{"formula": "a-InGaZnO4 obtained at a quenching rate of 270 K ps⁻¹", "case": "Zn atom (bonded to 5 O; to 4 O without the defect; 3.47 Å from the defect) at an O vacancy holding one H (charge -1; as H on metal; the missing O was bonded to 2 In and 2 Zn; nearest metals Zn at 1.9 Å, In at 2.0 Å, In at 2.5 Å, Zn at 2.8 Å and In at 3.5 Å)", "xc": "DFT-r2SCAN", "remark": "not checked against measurements; a learned potential made the glass; metals trap two of the electrons, and in HSE06 such forms are almost never as stable as charge +1; includes a lasting rearrangement of the glass; without the cell's charged background, about 0.2 eV higher per unit of positive charge; with the core hole its sign may differ", "initial-state Zn 1s binding energy relative to the average for zinc in the defect-free film [eV]": -0.14, "initial-state Zn 1s core-level shift (CLS) from the same atom's binding energy in the pristine structure [eV]": -0.43}
{"formula": "amorphous indium-zinc oxide (1:3 In:Zn)", "case": "Zn atom (bonded to 4 O; 3.16 Å from the defect) at an O vacancy holding one H (charge +1; as H on metal; the missing O was bonded to 2 In and 2 Zn; nearest metals Zn at 1.8 Å, Zn at 2.3 Å, In at 2.5 Å, In at 2.6 Å and Zn at 2.8 Å)", "xc": "DFT-r2SCAN", "remark": "not checked against measurements; a learned potential made the glass; without the cell's charged background, about 0.2 eV higher per unit of positive charge; with the core hole its sign may differ", "initial-state Zn 1s binding energy relative to the average for zinc in the defect-free film [eV]": 0.03, "initial-state Zn 1s core-level shift (CLS) from the same atom's binding energy in the pristine structure [eV]": -0.12}